Simulation summary

- tetragonal Si3Ge2Sn in I-4m2, No. 119, pressurized to 2 GPa: DFT-r2SCAN average volume per atom 23 Å³/atom
- CaLaPt4 in Immm: PET-OMat-S (machine-learned potential) average volume per atom 22 Å³/atom
- stannite-type Cu2ZnSiTe4, -0.75% uniaxial deformation along [110]: DFT-PBEsol average volume per atom 26 Å³/atom
- cubic HfPtNiZn in F-43m, No. 216: MS-B86bl average volume per atom 15 Å³/atom